Computed values

DD-RSH-CAM gives Cr at the Al position in Al2SbAs (P-4m2) (ordered phase of the alloy) a shortest Cr–As bond length, q = 0 of 2.51 angstrom, an off-center distance of the Cr dopant, charge state 0 of 0.32 angstrom, a shortest Cr–As bond length, q = -1 of 2.58 angstrom and an off-center distance of the Cr dopant, charge state -1 of 0.14 angstrom.